First-principles data

1. gaseous MoCp2(OMe), name: bis(cyclopentadienyl)(methoxo)molybdenum: G0W0@ωB97X-D3(BJ)//ωB97X-D3(BJ) (remark: not checked against measurements) negative of the energy of occupied level 13 relative to vacuum, counted from the highest, degenerate levels grouped 12.5 eV, negative of the energy of occupied level 14 relative to vacuum, counted from the highest, degenerate levels grouped 13.1 eV, negative of the energy of occupied level 15 relative to vacuum, counted from the highest, degenerate levels grouped 13.5 eV, negative of the energy of occupied level 16 relative to vacuum, counted from the highest, degenerate levels grouped 13.9 eV, negative of the energy of occupied level 17 relative to vacuum, counted from the highest, degenerate levels grouped 13.9 eV, negative of the energy of occupied level 18 relative to vacuum, counted from the highest, degenerate levels grouped 14.0 eV
2. zinc blende gallium(III) arsenide, complex of Mg at the Ga position and O at the As position, charge -2, atom: As with 3 Ga at 2.42 to 2.44 Å and 1 Mg at 2.69 Å, 2.7 Å from the defect: r2SCAN ΔSCF (remark: such values missed their lab check; one k-point can split like atoms by about 0.3 eV) As 3d core-level binding energy shift from the defect-free crystal -0.88 eV, initial-state contribution to the As 3d core-level shift relative to the perfect crystal -0.91 eV, core-hole screening component of the arsenic 3d XPS chemical shift vs. the defect-free crystal 0.03 eV
3. Ruddlesden-Popper Ca4Ti3O10, (001) film at +2% biaxial strain, space group Pc, the ideal Ruddlesden-Popper cell's axes a ≤ b, single domain at 0 K and fixed strain: r2SCAN+rVV10 with PBEsol's Born charges and ε∞ (remark: this method missed its lab check; the Ruddlesden-Popper cell can't hold tilts that may lower it; the cell is polar, so this may be a frozen ferroelectric's response; r2SCAN+rVV10 missed a lab check of how strain shifts anatase's soft mode) out-of-plane induced polarization at 1 MV/cm (softer sense) 2.52 μC/cm², energy-storage density W at 1 MV/cm normal to the film in the softer sense 1.26 J/cm³
4. Ru₂Si (space group Pnma, No. 62), free-standing [100] NW (diameter 0.61 nm), 12 atoms per unit cell, composition Ru₈Si₄: RPBE on rescaled r2SCAN geometries (remark: functionals differ widely on its moments) DOS at E_F 1.73 states/(eV atom)
5. a-In-Zn-O (cation ratio In:Zn = 1:2), In atom (bonded to 5 O and 1 H; to 5 O without the defect; 1.82 Å from the defect) at interstitial H (charge -1; as H on metal; nearest metals Zn at 1.6 Å, In at 1.8 Å, Zn at 2.4 Å, Zn at 2.9 Å and Zn at 3.1 Å): DFT (r2SCAN) (remark: not checked against measurements; a learned potential made the glass; usually not the lowest form at this charge; without the cell's charged background, about 0.2 eV higher per unit of positive charge; with the core hole its sign may differ) In 1s binding energy shift in the initial-state approximation, relative to the In mean in the pristine film -0.28 eV, In 1s binding energy shift in the initial-state approximation, relative to the same atom without the defect -0.30 eV
6. slab of GaN(0001) passivated with NH₂ on ¾ of its uppermost Ga atoms and NH₃ on the remaining ¼, at an added HCl coverage of 1.0 per nm², 1.05 nm² supercell: r2SCAN+rVV10 (remark: a rebuilt layer, which a real surface needn't reach; the polar slab has an unscreened field) mean net atomic charge (Bader) of added H with 1 N neighbours 0.36 e, ⟨d(H–N)⟩ for added H bonded to 1 N 1.018 Å
7. non-crystalline In–Ga–Zn oxide with [In]:[Ga]:[Zn] = 1:4:1, Ga atom (bonded to 4 O; 3.83 Å from the defect) at interstitial H (charge +1; as a hydroxyl; nearest metals Zn at 2.5 Å, Ga at 2.5 Å, Ga at 2.6 Å, Zn at 2.6 Å and Ga at 2.7 Å): DFT (r2SCAN) (remark: not checked against measurements; a learned potential made the glass; without the cell's charged background, about 0.2 eV higher per unit of positive charge; with the core hole its sign may differ) Ga 1s binding energy shift in the initial-state approximation, relative to the Ga mean in the pristine film -0.16 eV, Ga 1s binding energy shift in the initial-state approximation, relative to the same atom without the defect -0.08 eV
8. non-crystalline In–Ga–Zn oxide with [In]:[Ga]:[Zn] = 2:1:2, O atom (bonded to 2 In, 1 Ga and 1 Zn; 2.91 Å from the defect) at interstitial H (charge +1; as a hydroxyl; nearest metals Zn at 2.5 Å, In at 2.6 Å, In at 2.7 Å, Zn at 2.9 Å and In at 3.1 Å): HSE06 on r2SCAN geometries (remark: such values missed their lab check; a learned potential made the glass) nuclear quadrupole coupling constant C_Q of ¹⁷O -2.84 MHz
9. clean (110) surface of molybdenum, band of the C-H stretch of CH2 bonded to C and three Mo (the lower in wavenumber of 2 such; one mode per cell) at the reacting site after the step Et* → CH2=CH2* + H* (earlier: Et is adsorbed alone), 1.1 nm² surface cell: rev-vdW-DF2 (remark: the product may have lower forms) avg. bond length (stretching bonds) 1.154 Å
10. free-standing (001) slab of polar orthorhombic (Pca21) HfO₂ with 3 cation layers, polar axis [001], adsorbed species: OH⁻ (positive face) and H⁺ (negative face), 1 each per 26 Å²: r2SCAN+rVV10 (remark: not checked against measurements; the bare film is only metastable) ΔE per surface charge pair added by H₂O uptake, vs. the bare slab (negative if favorable) -3.745 eV
11. Al-doped tetragonal (P42/nmc) Hf₀.₇₅Zr₀.₂₅O₂ with Al on 6.25% of cation sites and compensating vacancies on 1.56% of O sites, σ = 0, single SQS configuration, Hf₂₃Zr₇Al₂O₆₃: r2SCAN+rVV10 (remark: this method missed its lab check; the tetragonal cell is distorted, and is tetragonal only on average) relative energy with respect to the ferroelectric Pca2_1 phase 23.3 meV per formula unit
12. Si-Si scission by OH⁻(aq) (Si model cluster: SiH₂F-SiH₃), associative pathway, 3 additional explicit waters, etchant concentration 1 mol/L: PBE0-D3(BJ)/SMD//B3LYP-D4 (remark: this method missed its lab check; the change with temperature is unreliable; rough, as its top isn't a saddle) lg(k/s⁻¹) per bond from Eyring theory at 80 °C and c(etchant) = 1 mol/L 6.7
13. clean (111) surface of iridium, loss peak (mostly the antisymmetric deformation of CH3 bonded to Si) in the infrared difference spectrum (after less before, reacting groups only, field normal to the surface, 20 cm-1 line width) of the step Cl* + SiMe3* → SiMe3Cl (earlier: SiMe3Cl dissociates at its bond to Cl), 1.0 nm² surface cell: r2SCAN+rVV10 (remark: such values missed their lab check in r2SCAN+rVV10; the product may have lower forms) harmonic frequency ω 1430 1/cm
14. A-lanthanum(III) oxide, complex of Al at the La position and H in an interstitial position, defect charge -1, Cs point symmetry: DFT (r2SCAN) average distance between the defect H and its 3 neighbouring La atoms in a supercell of 70 lattice sites sampled at a single k-point 2.533 Å, average distance between the defect Al and its 4 neighbouring O atoms in a supercell of 70 lattice sites sampled at a single k-point 1.793 Å, total spin magnetic moment 0 μ_B
15. periclase (magnesia), complex of B at the Mg position and Ga at the Mg position, charge +1, spin 1/2, about Cs symmetry, nucleus: Mg with 6 O at 2.04 to 2.12 Å and 1 B at 2.53 Å, 2.53 Å from the atom with the most spin: PBEsol on HSE06 geometries (remark: this charge is never the stable one) ²⁵Mg NQCC -1.10 MHz, atomic spin population (Voronoi partitioning) 0.009 electrons
16. a-In-Zn-O (cation ratio In:Zn = 5:1), O atom (bonded to 3 In; 3.89 Å from the defect) at interstitial H (charge -1; as a hydroxyl; nearest metals Zn at 2.4 Å, In at 2.6 Å, In at 2.9 Å, In at 3.0 Å and In at 3.0 Å): LAK on r2SCAN geometries (remark: such values missed their lab check; a learned potential made the glass; the structure isn't a minimum in HSE06; it may ionize in a larger cell; metals trap two of the electrons, and in HSE06 such forms are almost never as stable as charge +1; includes a lasting rearrangement of the glass) nuclear quadrupole coupling constant C_Q of ¹⁷O 4.30 MHz